Calculated properties

Crystal, System, Functional, Remark, Reaction energy (each species adsorbed separately) [eV]
reaction Ru(CH2CHCHCH2)(PhEt)* + O* → Ru(CH2CHCCH2)(PhEt)* + OH* on Ru(10-15), PhEt: ethylbenzene, RPBE//rev-vdW-DF2, this method puts whole depositions too far uphill, -0.69